| Compound | Symmetry | Case | Functional | net μ_spin per cell [μ_B] | Largest single-site spin moment (m_max) [μ_B] |
|---|---|---|---|---|---|
| YCd2BiO6 | R3 | Ti substituting for Bi, 1 in 4 | DFT (r2SCAN) | 1 | 0.206 |